Calculated properties

When the (110) surface of Cu2BS3 (space group Cc) (terminated by a half-occupied layer of CuS over Cu) is calculated with r²SCAN, the E_vac − E_F is 5.68 eV. When the (001) surface of LaY(AsO4)2 (space group I-4) (terminated by 2 O over YAs, from the bulk band edges) is calculated with HSE, the ionisation energy is 8.73 eV. When the (100) surface of Ca6TaO8 (space group Fm-3m) (terminated by Ca2TaO4 over O and, on the other side, terminated by O over Ca4O2) is calculated with r²SCAN, the average surface energy is 0.66 J m-2 and the mean direction-averaged surface stress (tensile positive) is 1.8 N/m. We ran r²SCAN+rVV10 on the (101) surface of TlCuSe (space group P4/nmm) (ending in Se over Cu) and found that its specific surface energy is 0.35 J m-2. When the point defect Ce_Mg in B4 magnesium selenide is calculated with r²SCAN+rVV10 with HSE06 band edges (remark: further charges may be stable), the number of unpaired electrons in the +2 charge state is 0.00, the number of unpaired electrons in the +1 charge state is 1 and the number of unpaired electrons in the 0 charge state is 2. When the (102) surface of Zn3BeTe4 (space group I-42m) (terminated by Te over Zn3BeTe2) is calculated with r²SCAN+rVV10, the displacement of surface tellurium atoms away from the middle of the slab is 0.19 Å. We ran HSE on the La_Al–H_i complex in alpha-aluminium oxide and found that its metastable transition level ε(+1/0) measured from the VBM is 6.50 eV, its metastable donor ionization energy (+1/0) is 1.61 eV, its metastable acceptor ionization energy (0/-1) is 4.79 eV and its metastable transition level ε(0/-1) measured down from the CBM is 3.32 eV. We ran r²SCAN on the (001) surface of Zr3Si (space group P42/n) (ending in Zr over Zr and ZrSi) and found that its displacement of surface zirconium atoms away from the middle of the slab is -0.10 Å. When a dilute Pd solute in theta-TaN (space group P-6m2) is calculated with r²SCAN (remark: it replaces Ta; with a chemical potential of -1.59 eV for the replaced atom), the impurity solution energy relative to its pure element is 2.64 eV. When the (001) surface of Y2PdGa (space group P21/m) (ending in Y over Pd) is calculated with r²SCAN, the displacement of surface yttrium atoms away from the middle of the slab is -0.23 Å. We ran r²SCAN+rVV10 on aluminium oxyfluoride (space group Pmmn) and found that its centre-to-centre layer separation in the crystal is 5.65 Å and its distance of closest approach between atoms of different layers is 2.85 Å. We ran r²SCAN on the (0001) surface of Ba2CaB6O12 (space group R-3c) (terminated by Ba over B3O6) and found that its mean tensile surface stress (τ_11 + τ_22)/2 is -0.4 N/m.